| Formula | System | Theory | Remark | Quadrupole coupling C_Q of ¹⁷O [MHz] |
|---|---|---|---|---|
| amorphous InGaZnO4 | O atom (bonded to 2 In and 2 Ga; 3.96 Å from the defect) at interstitial H (charge +1; as a hydroxyl; nearest metals Ga at 2.4 Å, In at 2.5 Å, In at 2.7 Å, In at 2.9 Å and In at 3.0 Å) | HSE06 on r2SCAN geometries | such values missed their lab check; a learned potential made the glass | 2.08 |